[B3LYP-D4/C-PCM with 12 explicit outer waters] aqueous [VO4]³⁻, tetrahedral, singlet: average V=O bond length = 1.715 Å, average number of hydrogen bonds donated to outer-sphere water molecules = 0.0, average number of H-bonds accepted from outer-shell waters = 10.3
[B3LYP-D4/C-PCM with 12 explicit outer waters] VO(OH)(H2O)4²⁺ (aq), octahedral, S = 0: average V=O bond length = 1.574 Å, mean bond length ⟨V–OH⟩ = 1.736 Å, mean V–O(H2O) bond length = 2.072 Å, average number of hydrogen bonds donated to outer-sphere water molecules = 9, average number of H-bonds accepted from outer-shell waters = 0.7